Computed values

Formula, Theory, Remark, Result
"F-43m GaAs(111)B on F-43m AlAs(111)A, fit 3", r2SCAN+rVV10, -, dipole at the interface 0.47 eV
PtSe2 on BiTeCl, r2SCAN+rVV10, "unreliable, as it has next to no gap", interface dipole potential step -0.007 eV
orthorhombic CaPtO₃(110)/monoclinic ScNbO₄(110) stack, r2SCAN+rVV10, -, interfacial dipole energy -0.37 eV
cubic Sc₄C₃(100)/tetragonal ZnP₂(001) stack, r2SCAN+rVV10, -, interfacial dipole energy -0.91 eV
cubic NdPt₂(100)/tetragonal ZnSnAs₂(100) stack, r2SCAN+rVV10, -, interfacial dipole energy -1.13 eV
cubic LaTe(100)/cubic Cu₃NbS₄(110) stack, r2SCAN+rVV10, -, interfacial dipole energy -2.73 eV
"I-42d ZnGeAs2(100) on I-42d ZnSnP2(100), fit 2", r2SCAN+rVV10, -, dipole at the interface 0.33 eV
rhombohedral B₁₃C₂(0001)/orthorhombic InGaN₂(010) [wurtzite (10-10)] stack, r2SCAN+rVV10, -, interfacial dipole energy 0.68 eV
I4/mmm NbGa3(001) on Cm B4C(010), r2SCAN+rVV10, -, interfacial dipole energy -0.44 eV
rhombohedral BaTiO₃(11-20)/monoclinic BiScO₃(010) stack, r2SCAN+rVV10, -, interfacial dipole energy 0.05 eV
tetragonal Nb₃Si(100)/cubic K₃AuO(100) stack, r2SCAN+rVV10, -, interfacial dipole energy 1.74 eV
R-3m Ge4As2Te7(0001) on R-3c Cr2O3(0001), r2SCAN+rVV10, -, interfacial dipole energy 0.38 eV
monoclinic Bi₂In₄S₉(001)/rhombohedral BiAlO₃(11-20) stack, r2SCAN+rVV10, -, interfacial dipole energy 0.70 eV
hexagonal MoN(10-10)/tetragonal Cu₂ZnGeSe₄(001) stack, r2SCAN+rVV10, -, interfacial dipole energy 0.35 eV
rhombohedral Bi₂Te₂Se(0001)/hexagonal Li₃N(10-10) stack, r2SCAN+rVV10, -, interfacial dipole energy 1.83 eV
tetragonal NbAs(001)/rhombohedral B(01-12) stack, r2SCAN+rVV10, -, interfacial dipole energy -0.03 eV
orthorhombic HfSi₂(010)/trigonal GeO₂(10-11) stack, r2SCAN+rVV10, -, interfacial dipole energy -0.04 eV
orthorhombic Pd₃S(001)/monoclinic La₂SiO₅(010) stack, r2SCAN+rVV10, -, interfacial dipole energy 1.47 eV
P42/n Nb3Si(100) on Ia-3 In2O3(100), r2SCAN+rVV10, -, interfacial dipole energy -1.18 eV
orthorhombic Gd₃NbO₇(100)/monoclinic Cu₂GeS₃(010) stack, r2SCAN+rVV10, -, interfacial dipole energy -3.03 eV
SnS on BiClTe, r2SCAN+rVV10, -, interface dipole potential step -0.001 eV
rhombohedral Sb₂TeSe₂(0001)/rhombohedral NaErS₂(0001) stack, r2SCAN+rVV10, -, interfacial dipole energy 0.78 eV
tetragonal NbGa₃(001)/cubic InP(100) stack, r2SCAN+rVV10, -, interfacial dipole energy -0.66 eV
tetragonal Sr₃SiO₅(101)/hexagonal InN(0001)A stack, r2SCAN+rVV10, -, interfacial dipole energy -1.15 eV